Calculated properties

crystal & case & theory & radial distance R of the 4 nearest As atoms from Cd [Å] \\
\hline
InAs & Cd atom occupying an In lattice site, charge -1 & r2SCAN & 2.64 \\